| crystal | space group | case | functional | calculated band gap [eV] |
|---|---|---|---|---|
| Y4Ir2Pd(10-11) slab | R-3m, no. 166 | 12.3 Å thick layer | HSE06 | 0.00 |